First-principles data

amorphous InGaZnO4 with a low mass density of 4.75 g cm⁻³, O atom (bonded to 1 In, 1 Ga and 1 Zn at 1.80 to 2.06 Å), sample 4, generated by quenching, no defect introduced; LAK on r2SCAN geometries (remark: such values missed their lab check; a learned potential made the glass); ¹⁷O quadrupolar coupling constant C_Q: 3.97 MHz